Relaxed structures from a DFT study of interstitial O near the interface of Al2SiO5 on GaN(0001)

They can include metastable forms and reference structures, such as a clean host or a free molecule. Learned potentials proposed many of the starting structures, and made any amorphous part.

A periodic cell (Al30Ga75H4N75O77Si15, charge -1, net moment 1 μB), relaxed in HSE06:
276
Lattice="11.4785 0 0 -0.4415 11.47 0 0.5053 -0.5656 23.5528" pbc="T T T"
N 11.188 4.754 0.001
N 5 6.291 0.007
N 0.986 10.125 0.049
N 3.581 0.912 0.053
N 0.459 1.672 0.082
N 2.696 3.935 0.136
N 8.089 5.547 0.099
N 10.295 7.829 0.066
N 7.211 8.624 0.096
N 9.376 10.862 0.092
Ga 8.455 0.706 0.506
Ga 5.371 1.507 0.5
Ga 7.569 3.733 0.55
Ga 4.501 4.528 0.603
Ga 9.883 6.029 0.634
Ga 6.723 6.824 0.646
N 1.964 6.973 0.631
Ga 5.835 9.858 0.591
Ga 2.779 10.551 0.626
Ga 2.239 2.17 0.708
Ga 10.671 3.006 0.654
Ga 3.754 7.551 0.693
Ga 0.597 8.31 0.677
Ga 8.954 9.056 0.71
Ga -0.329 11.369 0.711
Ga 1.408 5.185 0.78
N 8.466 0.683 2.493
N 5.392 1.449 2.49
N 7.596 3.737 2.527
N 2.293 2.179 2.64
N 10.678 2.976 2.609
N 4.51 4.5 2.583
N 9.831 6.037 2.603
N 6.736 6.804 2.609
N 8.942 9.095 2.645
N 5.842 9.892 2.558
N 2.751 10.612 2.591
N -0.35 11.384 2.643
N 1.415 5.226 2.726
N 3.686 7.576 2.677
N 0.534 8.357 2.674
Ga 6.714 0.194 3.181
Ga 3.643 0.917 3.212
Ga 8.905 2.46 3.178
Ga 5.835 3.228 3.172
Ga 8.056 5.521 3.195
Ga 4.977 6.274 3.233
Ga 1.881 7.062 3.215
Ga 7.157 8.597 3.209
Ga 4.088 9.363 3.237
Ga 9.351 10.89 3.222
Ga 0.521 1.698 3.256
Ga 2.765 3.968 3.251
Ga 11.119 4.751 3.268
Ga 10.268 7.821 3.26
Ga 0.989 10.118 3.266
N 6.721 0.184 5.147
N 8.922 2.459 5.142
N 5.838 3.225 5.137
N 3.635 0.93 5.175
N 0.536 1.695 5.21
N 2.758 3.975 5.204
N 11.13 4.752 5.209
N 8.048 5.52 5.16
N 4.961 6.277 5.184
N 1.872 7.061 5.195
N 10.258 7.826 5.213
N 7.155 8.595 5.172
N 4.075 9.364 5.193
N 0.989 10.132 5.219
N 9.363 10.89 5.178
Ga 11.568 -0.089 5.839
Ga 8.484 0.688 5.798
Ga 5.394 1.453 5.787
Ga 2.31 2.199 5.827
Ga 10.683 2.969 5.803
Ga 7.6 3.733 5.773
Ga 4.521 4.5 5.8
Ga 1.434 5.271 5.792
Ga 9.812 6.037 5.797
Ga 6.719 6.801 5.785
Ga 3.643 7.565 5.797
Ga 0.558 8.339 5.824
Ga 8.922 9.102 5.803
Ga 5.836 9.87 5.806
Ga 2.753 10.624 5.841
N 5.384 1.461 7.737
N 7.602 3.731 7.73
N 4.509 4.507 7.748
N 1.436 5.272 7.747
N 9.828 6.038 7.739
N 6.711 6.8 7.735
N 3.649 7.563 7.75
N 11.561 -0.094 7.806
N 8.495 0.688 7.752
N 2.303 2.199 7.796
N 10.694 2.971 7.754
N 0.567 8.359 7.786
N 8.927 9.099 7.76
N 5.83 9.871 7.76
N 2.748 10.619 7.804
Ga 8.051 5.532 8.315
Ga 6.717 0.197 8.352
Ga 3.643 0.924 8.416
Ga 0.522 1.694 8.4
Ga 8.934 2.472 8.38
Ga 5.827 3.244 8.37
Ga 2.752 4.004 8.388
Ga 11.153 4.759 8.353
Ga 4.948 6.283 8.4
Ga 1.89 7.057 8.377
Ga 10.272 7.827 8.359
Ga 7.156 8.582 8.369
Ga 4.071 9.327 8.426
Ga 9.346 10.869 8.431
Ga 0.987 10.139 8.469
N 8.071 5.546 10.24
N 6.712 0.228 10.276
N 8.948 2.49 10.34
N 5.819 3.263 10.314
N 11.166 4.755 10.305
N 1.896 7.054 10.308
N 10.303 7.814 10.296
N 7.141 8.569 10.307
N 3.642 0.922 10.382
N 0.504 1.693 10.364
N 2.741 4.006 10.357
N 4.942 6.26 10.359
N 4.07 9.3 10.379
N 9.306 10.86 10.411
N 0.977 10.177 10.484
Ga 9.83 6.041 10.843
Ga 5.405 1.467 10.942
Ga 2.289 2.209 10.88
Ga 7.6 3.793 10.857
Ga 1.432 5.303 10.941
Ga 6.719 6.779 10.89
Ga 0.58 8.324 10.918
Ga 5.842 9.884 10.898
Ga 11.484 -0.062 11.048
Ga 8.438 0.716 10.97
Ga 10.7 3.007 10.97
Ga 4.501 4.506 11.028
Ga 8.909 9.018 11.003
Ga 3.636 7.523 11.095
Ga 2.814 10.597 11.102
H 9.022 8.645 12.485
O 6.021 10.335 12.608
O 2.236 2.104 12.741
O 7.572 3.836 12.703
O 9.791 5.67 12.688
O 6.857 6.422 12.677
O 0.953 8.186 12.718
O 8.345 1.097 12.836
O 5.459 1.821 12.8
O 1.183 5.457 12.837
O 11.081 0.387 12.898
O 11.105 3.163 12.871
O 4.177 4.159 12.896
O 3.562 7.085 12.871
O 3.328 10.497 12.862
Al 7.111 2.272 13.418
Al 0.617 1.785 13.5
Al 11.142 4.837 13.465
Al 8.197 5.439 13.499
Al 3.868 2.248 13.594
Al 2.157 6.647 13.766
Al 9.505 0.205 13.895
O 8.155 10.106 13.993
Si 0.562 8.825 14.146
Si 6.472 10.085 14.093
Al 6.379 7.056 14.284
Si 4.299 4.768 14.419
O 10.508 8.902 14.448
O 1.36 10.198 14.389
Si 2.883 10.817 14.358
O 3.445 0.916 14.646
O 8.15 7.059 14.607
O 5.965 8.659 14.628
O 5.573 5.61 14.816
Al 8.854 8.656 14.842
O 8.732 4.506 14.887
O 2.959 5.497 15.045
O 1.157 7.54 15.03
O 7.104 2.423 15.085
O 4.108 3.262 15.121
O 6.503 -0.275 15.154
O 0.775 1.718 15.168
O 11.182 5.25 15.229
O 9.706 0.773 15.473
O 3.578 10.297 15.804
Si 9.767 4.759 16.019
Al 0.095 6.756 16.387
O 8.64 9.286 16.398
Al 5.651 -0.369 16.647
Al 1.072 0.845 16.56
Si 6.67 2.445 16.581
Al 3.646 2.39 16.724
O 5.309 1.518 16.821
O 10.108 3.364 16.815
O 0.793 10.597 16.798
O 1.758 3.5 16.92
Al 2.781 5.006 16.9
Al 9.487 1.369 17.031
O 9.735 6.11 16.956
O 6.574 3.887 17.234
O 2.697 0.993 17.294
O 1.513 6.196 17.272
O 11.193 8.169 17.337
Al 2.682 10.668 17.345
O 7.761 1.608 17.526
O 3.984 6.606 17.539
Al 11.705 3.232 17.67
O 3.986 3.871 17.736
O 6.774 6.745 17.742
Si 8.168 9.711 17.826
O 6.556 10.147 17.765
O 11.313 1.389 17.856
Si 0.426 9.445 17.896
O 2.065 9.075 18.083
O 9.377 -0.271 18.244
Al 2.508 7.361 18.208
O 4.231 10.813 18.182
Al 8.48 6.72 18.264
Si 5.355 6.892 18.467
Al 5.528 4.086 18.606
O 8.483 8.447 18.789
O 11.317 4.048 19.128
O 11.311 10.241 19.124
O 4.983 8.302 19.172
Al 5.435 10.047 19.205
Al 10.772 0.153 19.253
O 8.853 5.286 19.279
Al 7.535 1.748 19.398
O 9.164 2.529 19.409
O 5.338 5.607 19.532
O 6.185 2.83 19.652
Si 9.791 4.07 19.686
O 2.145 6.829 19.743
O 7.068 0.105 19.979
O 10.697 0.887 20.903
O 5.343 10.018 21.068
O 11.332 5.894 21.161
Si 2.443 6.444 21.226
O 2.934 9.142 21.239
O 7.654 2.01 21.345
O 1.415 2.608 21.347
O 10.114 3.71 21.299
O 1.728 -0.388 21.361
O 4.583 2.78 21.417
O 2.247 4.828 21.419
O 9.353 7.403 21.395
O 6.309 7.544 21.379
O 11.541 8.781 21.373
O 8.012 9.882 21.357
Si 6.232 2.99 21.511
O 6.699 4.528 21.496
Al 5.658 5.914 21.536
Si 6.728 10.816 21.479
Al 9.43 2.089 21.554
Al 0.406 4.291 21.613
O 4.022 6.708 21.552
Al 4.555 8.483 21.607
Al 0.853 1.002 21.769
Al 3.008 3.292 21.842
Si 10.913 7.306 21.811
Al 7.897 8.174 21.751
Si 1.481 9.519 21.798
O 1.586 7.215 22.316
H 4.003 0.322 22.59
H 8.569 5.015 22.633
H 9.912 10.203 22.629
N 7.157 -0.331 23.262
N 6.304 2.707 23.42
N 9.453 1.913 23.451
N 4.608 8.748 23.543

A periodic cell (Al30Ga75H4N75O77Si15, charge -2), relaxed in HSE06:
276
Lattice="11.4785 0 0 -0.4415 11.47 0 0.5053 -0.5656 23.5528" pbc="T T T"
N 3.591 0.912 0.043
N 11.18 4.745 0.031
N 4.978 6.293 0.013
N 0.473 1.674 0.088
N 8.09 5.537 0.112
N 10.29 7.822 0.051
N 7.207 8.594 0.11
N 0.99 10.121 0.072
N 9.384 10.852 0.106
N 2.697 3.925 0.173
Ga 8.469 0.689 0.516
Ga 5.388 1.501 0.461
Ga 7.581 3.726 0.56
Ga 4.495 4.526 0.607
Ga 0.621 8.282 0.647
Ga 5.841 9.847 0.599
Ga 2.772 10.549 0.637
Ga 2.246 2.162 0.721
Ga 10.698 2.997 0.69
Ga 9.882 6.029 0.652
Ga 6.708 6.802 0.664
Ga 3.704 7.539 0.712
Ga 8.956 9.048 0.723
Ga -0.314 11.362 0.706
Ga 1.415 5.201 0.817
N 1.939 6.971 0.851
N 8.471 0.677 2.501
N 5.402 1.447 2.47
N 7.601 3.729 2.537
N 10.675 2.959 2.634
N 4.518 4.495 2.591
N 9.835 6.03 2.619
N 6.752 6.79 2.623
N 5.858 9.901 2.562
N 2.761 10.606 2.602
N -0.349 11.39 2.648
N 2.305 2.154 2.652
N 3.772 7.601 2.709
N 0.493 8.388 2.682
N 8.933 9.091 2.655
N 1.396 5.141 2.774
Ga 1.897 7.047 2.973
Ga 6.721 0.196 3.179
Ga 3.656 0.905 3.211
Ga 8.906 2.449 3.186
Ga 5.837 3.221 3.172
Ga 8.065 5.514 3.205
Ga 4.992 6.269 3.249
Ga 7.155 8.591 3.213
Ga 9.359 10.883 3.222
Ga 0.529 1.691 3.267
Ga 2.771 3.945 3.264
Ga 11.114 4.734 3.293
Ga 10.27 7.821 3.269
Ga 4.107 9.369 3.253
Ga 0.987 10.115 3.264
N 5.844 3.217 5.142
N 1.875 7.058 5.137
N 6.724 0.183 5.151
N 3.642 0.928 5.181
N 0.539 1.692 5.224
N 8.923 2.454 5.154
N 2.769 3.963 5.221
N 11.12 4.746 5.234
N 8.048 5.515 5.172
N 4.97 6.267 5.201
N 10.251 7.823 5.226
N 7.154 8.593 5.18
N 4.082 9.372 5.211
N 0.992 10.135 5.225
N 9.364 10.887 5.184
Ga 11.571 -0.095 5.84
Ga 8.485 0.683 5.802
Ga 5.398 1.449 5.792
Ga 2.314 2.195 5.831
Ga 10.685 2.964 5.812
Ga 7.602 3.729 5.777
Ga 4.526 4.494 5.803
Ga 1.443 5.289 5.751
Ga 9.811 6.036 5.804
Ga 6.719 6.8 5.791
Ga 3.624 7.558 5.76
Ga 0.576 8.321 5.783
Ga 8.923 9.1 5.806
Ga 5.838 9.869 5.813
Ga 2.754 10.622 5.842
N 5.386 1.459 7.746
N 7.602 3.73 7.738
N 1.437 5.275 7.734
N 9.824 6.039 7.749
N 6.712 6.804 7.746
N 3.647 7.566 7.737
N 11.558 -0.095 7.813
N 8.493 0.688 7.76
N 2.302 2.196 7.804
N 10.692 2.968 7.766
N 4.512 4.505 7.756
N 0.566 8.36 7.771
N 8.924 9.102 7.767
N 5.834 9.874 7.771
N 2.747 10.621 7.811
Ga 11.158 4.761 8.34
Ga 8.049 5.532 8.317
Ga 10.276 7.831 8.348
Ga 6.718 0.197 8.364
Ga 3.643 0.925 8.417
Ga 0.522 1.691 8.402
Ga 8.933 2.47 8.386
Ga 5.827 3.243 8.372
Ga 2.747 4.008 8.375
Ga 4.942 6.288 8.389
Ga 1.888 7.06 8.357
Ga 7.157 8.585 8.378
Ga 4.07 9.325 8.418
Ga 9.344 10.871 8.435
Ga 0.984 10.133 8.458
N 8.066 5.546 10.243
N 6.712 0.231 10.292
N 5.817 3.264 10.317
N 2.736 4.011 10.35
N 11.164 4.758 10.299
N 1.891 7.063 10.298
N 10.297 7.819 10.29
N 7.14 8.576 10.32
N 3.64 0.929 10.384
N 0.502 1.693 10.37
N 8.944 2.491 10.35
N 4.937 6.266 10.356
N 4.07 9.307 10.377
N 9.3 10.865 10.417
N 0.971 10.18 10.482
Ga 9.828 6.045 10.83
Ga 5.402 1.471 10.948
Ga 2.287 2.215 10.876
Ga 7.596 3.795 10.859
Ga 1.431 5.311 10.925
Ga 6.713 6.782 10.884
Ga 0.573 8.327 10.912
Ga 5.838 9.889 10.914
Ga 8.437 0.72 10.99
Ga 10.699 3.012 10.963
Ga 4.497 4.511 11.014
Ga 8.91 9.022 11.008
Ga 11.477 -0.062 11.051
Ga 3.629 7.53 11.084
Ga 2.808 10.603 11.088
H 9.047 8.671 12.494
O 6.013 10.342 12.63
O 2.232 2.113 12.74
O 7.561 3.842 12.705
O 9.785 5.675 12.678
O 6.853 6.43 12.674
O 0.905 8.187 12.721
O 5.455 1.826 12.806
O 1.181 5.468 12.821
O 3.326 10.53 12.848
O 11.06 0.393 12.902
O 8.337 1.108 12.862
O 11.103 3.169 12.868
O 4.177 4.164 12.883
O 3.543 7.115 12.864
Al 7.102 2.286 13.436
Al 11.143 4.846 13.444
Al 0.609 1.786 13.489
Al 8.192 5.448 13.489
Al 3.865 2.262 13.59
Al 2.146 6.658 13.761
Al 9.495 0.219 13.931
O 8.149 10.113 14.009
Si 6.467 10.085 14.114
Si 0.543 8.837 14.151
Al 6.378 7.061 14.28
Si 2.868 10.835 14.341
Si 4.292 4.776 14.405
O 1.344 10.219 14.351
O 10.497 8.925 14.5
O 3.438 0.933 14.648
O 8.148 7.07 14.602
O 5.953 8.656 14.635
O 5.565 5.617 14.807
O 8.71 4.511 14.876
Al 8.84 8.666 14.876
O 2.946 5.5 15.012
O 1.152 7.557 15.032
O 7.057 2.433 15.105
O 4.103 3.276 15.116
O 6.505 -0.291 15.197
O 0.751 1.67 15.153
O 11.178 5.255 15.203
O 9.679 0.772 15.52
O 3.554 10.292 15.777
Si 9.765 4.756 15.992
Al 0.093 6.744 16.389
O 8.551 9.288 16.422
Al 1.007 0.765 16.534
Si 6.62 2.429 16.604
Al 5.616 -0.343 16.666
Al 3.555 2.366 16.692
O 10.125 3.35 16.748
O 5.251 1.501 16.82
O 1.778 3.469 16.805
O 0.756 10.52 16.758
Al 2.79 4.987 16.88
O 9.727 6.102 16.928
Al 9.458 1.4 17.083
O 1.52 6.181 17.248
O 2.637 0.94 17.264
O 6.496 3.86 17.276
Al 2.634 10.629 17.308
O 11.154 8.129 17.366
O 7.707 1.586 17.54
O 3.98 6.475 17.45
Al 0.253 3.203 17.58
O 6.782 6.715 17.742
O 11.322 1.373 17.836
O 3.917 3.79 17.775
Si 0.408 9.403 17.901
Si 8.153 9.71 17.877
O 6.533 10.144 17.878
O 2.051 9.027 18.054
Al 2.561 7.326 18.187
O 4.177 10.77 18.161
O 9.385 -0.286 18.259
Al 8.492 6.7 18.265
Si 5.334 6.771 18.406
Al 5.441 3.995 18.654
O 8.489 8.423 18.802
O 11.381 4.089 19.005
O 4.822 8.173 19.041
Al 5.292 9.854 19.139
O 11.329 10.248 19.109
O 9.256 2.539 19.215
O 8.913 5.268 19.248
Al 10.777 0.155 19.27
Al 7.625 1.827 19.446
O 5.288 5.549 19.511
Si 9.873 4.051 19.595
O 6.186 2.794 19.698
O 2.181 6.753 19.703
O 7.362 0.25 20.161
O 10.73 0.922 20.907
O 5.442 9.997 20.936
O 10.22 3.698 21.208
O 11.433 5.957 21.217
Si 2.412 6.511 21.23
O 3.005 9.287 21.174
O 7.809 2.313 21.325
O 1.676 -0.469 21.404
O 1.48 2.623 21.361
O 4.631 3.152 21.412
O 9.278 7.257 21.383
O 6.261 7.562 21.357
O 11.403 8.822 21.383
O 8.075 9.787 21.396
Si 6.311 3.133 21.509
O 6.788 4.667 21.48
Si 6.828 10.77 21.457
Al 9.518 2.12 21.632
O 2.211 4.919 21.57
Al 5.61 5.931 21.565
O 3.998 6.746 21.554
Al 4.546 8.523 21.641
Al 0.425 4.325 21.678
Al 0.915 0.989 21.768
Si 10.829 7.329 21.804
Al 7.868 8.102 21.77
Si 1.484 9.385 21.805
Al 3.018 3.381 21.891
O 1.67 7.542 22.191
H 3.975 0.279 22.584
H 8.545 5.021 22.645
H 9.934 10.18 22.643
N 7.182 -0.349 23.239
N 6.319 2.719 23.392
N 9.478 1.907 23.493
N 4.611 8.758 23.548

A periodic cell (Al30Ga75H4N75O76Si15), relaxed in r2SCAN:
275
Lattice="11.4785 0 0 -0.4415 11.47 0 0.5053 -0.5656 23.5528" pbc="T T T"
N 4.865 6.312 0.034
N 1.046 10.187 0.003
N 9.389 10.904 0.029
N 3.606 0.817 0.128
N 5.784 3.249 0.07
N 2.711 3.908 0.109
N 8.021 5.612 0.102
Ga 8.479 0.754 0.538
Ga 0.714 8.343 0.546
Ga 8.88 9.082 0.493
Ga 5.631 10.047 0.542
Ga 5.373 1.42 0.621
Ga 10.673 3.004 0.637
Ga 7.591 3.773 0.62
Ga 1.414 5.24 0.583
Ga 9.85 6.073 0.586
Ga 6.593 6.852 0.612
Ga 3.517 7.689 0.641
Ga 3.019 10.255 0.64
Ga 2.281 2.118 0.691
Ga 4.454 4.566 0.704
Ga -0.296 11.387 0.651
N 8.486 0.688 2.505
N 1.429 5.275 2.546
N 9.825 6.039 2.54
N 0.582 8.301 2.512
N 8.919 9.076 2.47
N 5.409 1.421 2.57
N 2.297 2.163 2.624
N 10.694 2.966 2.579
N 7.609 3.738 2.56
N 4.508 4.477 2.634
N 6.719 6.808 2.572
N 5.858 9.869 2.564
N 2.794 10.571 2.61
N -0.332 11.359 2.584
N 3.647 7.509 2.664
Ga 10.275 7.83 3.139
Ga 6.734 0.156 3.204
Ga 3.642 0.881 3.212
Ga 0.53 1.672 3.232
Ga 8.925 2.457 3.192
Ga 5.84 3.205 3.201
Ga 2.732 3.969 3.209
Ga 11.144 4.764 3.184
Ga 8.051 5.539 3.176
Ga 4.965 6.265 3.232
Ga 1.883 7.04 3.232
Ga 7.163 8.591 3.175
Ga 4.105 9.305 3.242
Ga 1.024 10.082 3.185
Ga 9.36 10.857 3.152
N 8.93 2.445 5.142
N 11.144 4.743 5.14
N 8.055 5.51 5.138
N 10.269 7.819 5.115
N 7.171 8.569 5.145
N 9.37 10.856 5.121
N 6.73 0.158 5.164
N 3.629 0.906 5.179
N 0.535 1.67 5.184
N 5.839 3.207 5.156
N 2.735 3.967 5.17
N 4.964 6.259 5.185
N 1.859 7.036 5.187
N 4.084 9.324 5.2
N 0.989 10.092 5.157
Ga 9.825 6.032 5.747
Ga 11.576 -0.122 5.795
Ga 8.499 0.66 5.775
Ga 5.393 1.426 5.785
Ga 2.307 2.181 5.808
Ga 10.694 2.961 5.773
Ga 7.605 3.722 5.766
Ga 4.508 4.481 5.785
Ga 1.425 5.251 5.796
Ga 6.723 6.783 5.775
Ga 3.64 7.536 5.801
Ga 0.547 8.322 5.804
Ga 8.935 9.075 5.768
Ga 5.846 9.836 5.797
Ga 2.75 10.59 5.816
N 8.5 0.659 7.731
N 5.377 1.432 7.738
N 10.697 2.955 7.729
N 7.602 3.711 7.723
N 4.494 4.482 7.74
N 1.429 5.251 7.75
N 9.832 6.022 7.704
N 6.705 6.772 7.727
N 8.935 9.066 7.729
N 11.568 -0.124 7.775
N 2.299 2.176 7.784
N 3.635 7.533 7.756
N 0.559 8.332 7.773
N 5.83 9.834 7.757
N 2.74 10.584 7.79
Ga 6.717 0.166 8.328
Ga 11.144 4.736 8.347
Ga 8.055 5.513 8.298
Ga 3.631 0.891 8.402
Ga 0.517 1.668 8.378
Ga 8.937 2.447 8.353
Ga 5.82 3.221 8.35
Ga 2.742 3.975 8.388
Ga 4.94 6.255 8.395
Ga 1.879 7.035 8.39
Ga 10.271 7.802 8.361
Ga 7.166 8.55 8.352
Ga 4.063 9.299 8.421
Ga 9.353 10.839 8.396
Ga 0.985 10.108 8.463
N 8.07 5.523 10.23
N 6.7 0.19 10.258
N 8.942 2.459 10.322
N 5.808 3.237 10.302
N 11.153 4.724 10.305
N 1.881 7.031 10.336
N 10.295 7.789 10.312
N 7.155 8.53 10.293
N 3.624 0.88 10.38
N 0.492 1.661 10.351
N 2.726 3.972 10.363
N 4.929 6.231 10.363
N 4.06 9.269 10.387
N 9.307 10.832 10.371
N 0.975 10.137 10.496
Ga 7.596 3.767 10.823
Ga 9.824 6.012 10.848
Ga 8.435 0.678 10.919
Ga 5.39 1.436 10.9
Ga 2.273 2.17 10.879
Ga 1.418 5.269 10.947
Ga 6.711 6.748 10.881
Ga 5.844 9.841 10.859
Ga 11.478 -0.098 11.025
Ga 10.69 2.973 10.967
Ga 4.489 4.475 11.026
Ga 0.569 8.297 10.96
Ga 8.905 9.006 11
Ga 3.632 7.492 11.112
Ga 2.811 10.561 11.126
H 9.046 8.791 12.51
O 6.092 10.193 12.582
O 2.216 2.027 12.747
O 7.581 3.796 12.675
O 9.781 5.66 12.701
O 6.82 6.379 12.677
O 8.317 1.006 12.798
O 5.434 1.772 12.766
O 1.148 5.441 12.846
O 0.916 8.168 12.802
O 11.065 0.314 12.886
O 11.091 3.117 12.892
O 4.131 4.123 12.898
O 3.536 7.052 12.9
O 3.273 10.408 12.917
Al 7.096 2.214 13.341
Al 0.591 1.718 13.513
Al 11.119 4.798 13.487
Al 8.176 5.397 13.486
Al 3.851 2.198 13.575
Al 9.482 0.121 13.843
Al 2.087 6.67 13.759
Si 6.421 10.019 14.104
Si 0.52 8.822 14.233
O 8.113 10.044 14.183
Al 6.311 7.013 14.278
Si 4.215 4.745 14.421
Si 2.842 10.781 14.411
O 1.295 10.207 14.508
O 8.09 6.984 14.627
O 10.468 8.859 14.584
O 3.483 0.878 14.675
O 5.913 8.613 14.69
O 5.471 5.602 14.837
O 8.794 4.475 14.864
Al 8.809 8.555 14.927
O 7.085 2.442 14.994
O 6.373 -0.276 15.059
O 4.047 3.224 15.109
O 2.844 5.444 15.064
O 1.152 7.547 15.121
O 0.786 1.619 15.18
O 11.234 5.231 15.276
O 9.692 0.763 15.389
O 3.505 10.262 15.885
Si 9.795 4.768 16.019
Si 6.677 2.546 16.486
Al 0.143 6.789 16.488
Al 5.577 -0.395 16.584
O 8.65 8.87 16.624
Al 1.105 0.909 16.658
Al 3.772 2.338 16.705
O 5.379 1.521 16.789
Al 2.515 4.86 16.813
Al 9.495 1.401 16.913
O 10.028 3.382 16.884
O 1.491 3.467 17.004
O 9.766 6.137 16.95
O 0.775 10.637 17.046
O 6.493 4.017 17.066
O 2.746 1.027 17.335
O 7.829 1.782 17.417
O 1.575 6.223 17.448
O 11.194 8.146 17.524
Al 2.649 10.635 17.466
O 3.879 3.975 17.608
O 6.523 10.182 17.607
O 6.824 6.999 17.749
Si 8.103 9.788 17.789
O 11.235 1.404 17.917
Al 11.53 3.228 17.853
O 4.1 7.203 17.852
O 9.369 -0.248 18.083
Si 0.379 9.448 18.119
Al 8.517 6.871 18.154
O 4.232 10.806 18.209
O 1.996 9.085 18.389
Al 5.457 4.229 18.479
Al 2.507 7.34 18.544
Si 5.501 7.146 18.649
O 8.351 8.677 19.031
Al 7.328 1.898 19.17
Al 5.567 10.348 19.232
Al 10.649 0.174 19.284
O 11.133 4.068 19.292
O 8.798 5.493 19.291
O 11.081 10.177 19.301
O 5.937 2.834 19.359
O 5.47 5.719 19.505
O 8.882 2.681 19.629
O 5.508 8.526 19.624
O 7.127 0.235 19.66
Si 9.577 4.204 19.779
O 2.339 6.752 20.142
O 10.755 1.113 20.832
Al 8.32 8.804 20.826
O 5.491 10.462 21.139
O 8.288 10.55 21.148
O 1.773 -0.28 21.24
O 11.527 5.936 21.231
O 9.686 7.893 21.188
O 1.497 2.879 21.313
O 3.671 4.832 21.317
O 0.68 8.536 21.333
O 9.896 3.871 21.399
Si 7.306 -0.133 21.465
O 7.462 1.673 21.474
Al 9.344 2.142 21.528
O 4.651 2.212 21.539
O 6.599 4.217 21.499
Al 5.643 5.705 21.547
Si 2.979 6.319 21.536
O 7.1 6.815 21.471
Al 4.93 8.789 21.462
O 3.228 9.34 21.46
Al 11.675 4.263 21.64
O 4.438 7.104 21.601
Al 0.926 1.158 21.691
Si 11.075 7.386 21.749
Al 3.246 3.224 21.816
Si 1.714 9.709 21.816
Si 6.142 2.746 21.876
N 6.981 8.139 22.019
H 8.471 5.061 22.636
H 9.89 10.385 22.563
H 4.12 0.257 22.659
N 2.297 6.35 23.167
N 7.279 -0.216 23.298
N 9.444 1.97 23.418
N 0.983 1.144 23.549
N 11.636 4.189 23.521
N 10.849 7.306 23.503
N 7.471 8.12 23.462
